{"formula": "near-interface Ge DB (three Ge back bonds) with extra Cl in Al2O3/Ge(001)", "case": "0.5 Å from the bottom Al2O3/Ge(001) interface (interface 2), on the Ge side", "xc": "r2SCAN", "remark": "one site in one model; shallow levels aren't counted; a lower structure may be missing", "charge state of lowest formation energy over the whole Ge band gap [e]": 0.00}